hcp Ti, biaxially strained by +0.5% in the (0001) plane
functional: GGA-PBE
remark: without LO-TO splitting
highest zone-center phonon: 182 cm⁻¹

IrPtCu$_{2}$Al$_{8}$ (space group C222)
functional: GGA-PBE
formation energy: -0.44 eV per atom

NiCuAl$_{2}$ (space group P4/mmm), biaxially strained by +3.6% in the (001) plane
functional: GGA-PBEsol
volume: 12.5 Å³ per atom

Rb$_{4}$Si$_{2}$GeCS$_{2}$ (space group Cm), +2.4% uniaxial strain parallel to [100]
functional: GGA-PBE
longest distance from Si to its first shell of neighbours: 1.816 Å
mean transverse strain: -0.428 %

Fe$_{2}$Ga$_{3}$Al$_{3}$ (space group P2/m), biaxially strained by +0.5% in the (001) plane
functional: GGA-PBE
remark: doubtful: the k-points may have missed a band edge, or a crossing of bands
electron effective mass: 1.06 electron masses

CoFe (space group Cmmm)
functional: rSCAN
formation energy: -0.12 eV per atom

La$_{3}$Y$_{3}$TaNbO$_{14}$ (space group P1), biaxially strained by -0.8% in the (001) plane
functional: GGA-PBEsol
calculated smallest direct gap: 3.270 eV

NiIn$_{2}$O$_{4}$ (space group I4/mmm)
functional: WC
magnetic moment: 0.09 μB per atom